## CsAgCl₂ (space group Cmcm, orthorhombic), Clᵢ defect
HSE06 results
remark: further charges may be stable
transition level ε(1-/0) measured from the VBM: 1.03 eV
transition level ε(1-/0) measured down from the CBM: 2.76 eV

## BaCuSi₂P₃ (space group P2₁/m, monoclinic), Vac_Cu defect
r2SCAN with HSE06 band edges results
transition level ε(1-/0) measured from the VBM: 0.03 eV
transition level ε(1-/0) measured down from the CBM: 1.10 eV

## α-BeCl2 (space group Ibam), Al on Be's site
r2SCAN+rVV10 with HSE06 band edges results
transition level ε(0/1+) measured from the VBM: 4.85 eV
transition level ε(0/1+) measured down from the CBM: 3.00 eV
transition level ε(1-/0) measured from the VBM: 5.67 eV
transition level ε(1-/0) measured down from the CBM: 2.18 eV
transition level ε(2-/1-) measured from the VBM: 6.82 eV
transition level ε(2-/1-) measured down from the CBM: 1.03 eV

## spurrite Ca₅Si₂O₈(CO₃), B_Si defect, site multiplicity 4, Wyckoff letter e, coordinates 0.44 0.22 0.37
r2SCAN with HSE06 band edges results
transition level ε(0/1+) measured from the VBM: 0.39 eV
transition level ε(0/1+) measured down from the CBM: 6.01 eV
transition level ε(1-/0) measured from the VBM: 1.41 eV
transition level ε(1-/0) measured down from the CBM: 4.99 eV

## BaSr2O3 (space group Immm), interstitial H
HSE06 results
transition level ε(1-/1+) measured from the VBM: 2.89 eV
transition level ε(1-/1+) measured down from the CBM: 1.04 eV

## TaOI2 (space group C2/m), O vacancy
DD-RSH-CAM results
transition level ε(1+/2+) measured from the VBM: 1.25 eV
transition level ε(1+/2+) measured down from the CBM: 0.87 eV

## Si, Vac_Si–S_Si pair
HSE06 results
transition level ε(0/1+) measured from the VBM: 0.56 eV
transition level ε(0/1+) measured down from the CBM: 0.58 eV
transition level ε(1-/0) measured from the VBM: 1.05 eV
transition level ε(1-/0) measured down from the CBM: 0.09 eV

## BaSiN2 (space group Cmce), Si vacancy
HSE06 results
transition level ε(4-/3-) measured from the VBM: 2.14 eV
transition level ε(4-/3-) measured down from the CBM: 1.98 eV

## cubic In₂O₃, Sb_In defect, site 8a: 0 0 0
r2SCAN with HSE06 band edges results
remark: further charges may be stable
transition level ε(1+/2+) measured from the VBM: 2.50 eV
transition level ε(1+/2+) measured down from the CBM: 0.10 eV
transition level ε(0/1+) measured down from the CBM: 0.03 eV

## Cu₆TaNbSe₈ (space group F4̄3m, cubic), Vac_Ta defect
DD-RSH-CAM results
remark: further charges may be stable
transition level ε(1-/0) measured from the VBM: 1.61 eV
transition level ε(1-/0) measured down from the CBM: 1.13 eV
transition level ε(2-/1-) measured from the VBM: 2.10 eV
transition level ε(2-/1-) measured down from the CBM: 0.63 eV

## CsSbF4 (space group Pbam), Te on Sb's site, site 4g at 0.03 0.37 0
HSE06 results
transition level ε(1-/1+) measured from the VBM: 3.24 eV
transition level ε(1-/1+) measured down from the CBM: 2.60 eV

## 2H-WS2 (space group P63/mmc), F on S's site
HSE06 results
transition level ε(0/1+) measured from the VBM: 0.66 eV
transition level ε(0/1+) measured down from the CBM: 0.93 eV
transition level ε(1-/0) measured from the VBM: 1.39 eV
transition level ε(1-/0) measured down from the CBM: 0.19 eV

## Mg₂SeS (space group R3̄m, rhombohedral), F_S defect
r2SCAN with HSE06 band edges results
transition level ε(0/1+) measured from the VBM: 2.84 eV
transition level ε(0/1+) measured down from the CBM: 0.05 eV

## YMgAlSe₄ (space group Imma, orthorhombic), F_Se defect, Wyckoff site 8h, x = 0, y = 0.01, z = 0.75
HSE06 results
transition level ε(0/1+) measured from the VBM: 1.37 eV
transition level ε(0/1+) measured down from the CBM: 0.02 eV

## K₂AgAs₃Se₆ (space group P2₁/c, monoclinic), Ag_As defect, site multiplicity 4, Wyckoff letter e, coordinates 0.28 0.09 0.66
r2SCAN+rVV10 with HSE06 band edges results
transition level ε(0/1+) measured from the VBM: 0.11 eV
transition level ε(0/1+) measured down from the CBM: 2.03 eV
transition level ε(1-/0) measured from the VBM: 0.82 eV
transition level ε(1-/0) measured down from the CBM: 1.32 eV
transition level ε(2-/1-) measured from the VBM: 1.08 eV
transition level ε(2-/1-) measured down from the CBM: 1.06 eV

## CdZn₄Se₄S (space group Imm2, orthorhombic), Vac_Cd defect
HSE06 results
remark: further charges may be stable
transition level ε(0/2+) measured from the VBM: 0.41 eV
transition level ε(0/2+) measured down from the CBM: 1.89 eV
transition level ε(2-/0) measured from the VBM: 0.79 eV
transition level ε(2-/0) measured down from the CBM: 1.51 eV